{"compound": "first transition state in the aqueous oxidation of the Si-Si bond of Si(OH)3-Si(SiH3)(GeH3)2 (a cluster model of SiGe) by HO2⁻", "system": "3 further explicit waters, etchant at 1 mol/L, multistep oxidation; at this point: Si-O forms and H transfer", "method": "B3LYP-D4/C-PCM", "d(Si–Si) for the bond to the leaving group [Å]": 2.342, "absolute value of the imaginary frequency [1/cm]": 108, "Si-O distance (forming bond) [Å]": 2.287, "entering group–reaction centre–leaving group angle [deg]": 77}